Calculated properties

| crystal | space group | functional | remark | magnetic moment [Bohr magnetons per atom] |
|---|---|---|---|---|
| TaZn2P3 | Cmc21, #36 | DFT-r2SCAN | - | 0.00 |
| Li2TaO3 | Immm, #71 | DFT-r2SCAN | - | 0.00 |
| ErNb4Se8 | P-6m2, #187 | r2SCAN+rVV10 | 4f moments left out | 0.00 |
| silver bismuthate | Pnn2, #34 | DFT-r2SCAN | - | 0.00 |